DFT results

Task: estimate the DFT (r2SCAN) result for Ga2InMg8 [#2] (remark: metallic, and in good metals electrons carry most of the heat).
Answer: Pugh's ductility index (B/G) 2.25, longitudinal elastic wave velocity (v_l) 4.75 km/s, v_t 2.51 km/s, v_m 2.80 km/s, θ_Debye 302 K and theoretical minimum κ_L 0.71 W/m-K

Q: What does DFT (r2SCAN) give for Sn2Pt2TaY [#31]?
A: The Pugh's ductility index (B/G) is 2.11, the longitudinal elastic wave velocity (v_l) is 4.38 km/s, the v_t is 2.36 km/s, the v_m is 2.64 km/s, the θ_Debye is 280 K and the theoretical minimum κ_L is 0.65 W/m-K.

Q: What does r²SCAN+rVV10 give for Pt3PdBa8 [#166] (remark: metallic, and in good metals electrons carry most of the heat)?
A: The Pugh's ductility index (B/G) is 2.31, the longitudinal elastic wave velocity (v_l) is 2.05 km/s, the v_t is 1.08 km/s, the v_m is 1.20 km/s, the θ_Debye is 101 K and the theoretical minimum κ_L is 0.19 W/m-K.

Q: What does DFT (r2SCAN) give for Cu5Pd5Sr2 [#47] (remark: metallic, and in good metals electrons carry most of the heat)?
A: The Pugh's ductility index (B/G) is 2.24, the longitudinal elastic wave velocity (v_l) is 4.62 km/s, the v_t is 2.45 km/s, the v_m is 2.74 km/s, the θ_Debye is 316 K and the theoretical minimum κ_L is 0.80 W/m-K.